| Compound | Symmetry | System | Method | Result | observed |
|---|---|---|---|---|---|
| SiS2 | P4/nmm | - | DFT (r2SCAN) | density 1.83 g/cm^3; ΔE vs. competing phases 25 meV/atom; atomization energy per atom 4.26 eV per atom | SiS2 (Ibam): density 2.02 g/cm³ (298 K), cohesive energy 4.21 eV per atom (heats of formation) |
| Cs₅KTi₂O₇ | No. 4 | - | DFT (r2SCAN) | volume 23.3 Å³/atom | - |
| AgHgGaTe₃ | No. 8 | - | HSE06 with spin-orbit coupling | HSE06 spin splitting at the conduction band minimum 33 meV; linear-in-k spin-splitting parameter of the conduction band edge from HSE06 2.28 eV Å; Rashba-like share of the spin pattern at the bottom of the conduction band (HSE06 hybrid functional) 55 %; fraction of the CBM spin texture along a single axis (HSE06) 100 %; HSE06 overall share of conduction-band-edge spins along a single axis 100 %; valence-band-edge valley splitting calculated with HSE06 0.000 meV | - |
| Sb₂OTe₂ | No. 166 | - | r²SCAN+D4 | volume 26.4 Å³/atom | - |
| ZnPtO₃ | No. 161 | temperature: 300 | Boltzmann equation in r²SCAN | avg. lattice thermal conductivity (LTC) at room temperature with the r2SCAN meta-GGA 18.3 W m-1 K-1; lowest directional κ_L at room temperature (r2SCAN, phonon BTE) 18.15 W m-1 K-1; κ_L,max/κ_L,min at room temperature (r2SCAN, BTE) 1.03; ⟨Γ/ω⟩ (phonon BTE, r2SCAN, 300 K) 1.23 %; ratio of coherence conductivity κ_c to total lattice thermal conductivity κ_L at room temperature (BTE with the r2SCAN functional) 1.43 % | - |
| ReN₃ | No. 59 | - | Meep, on r²SCAN | wire grid polarizer contrast ratio at 193 nm 28.4 dB; TM transmittance of the wire-grid polarizer at 193 nm 28 % | - |
| Zn₂NI | No. 61 | - | r²SCAN+rVV10 | rigidity modulus 24 GPa; elastic modulus (E) 65 GPa | - |
| L10 CuAu | No. 123 | - | r²SCAN+rVV10 | magnetization M 0.00 μB/atom | - |